Computed values

| formula | space group | case | functional | calculated HOMO-LUMO gap [eV] |
|---|---|---|---|---|
| HfSnTe4 | I-4 | -1.2% biaxial strain in the (001) plane | BLYP | 0.100 |
| Mo4S4Se3Te | P3m1 | - | LDA | 0.000 |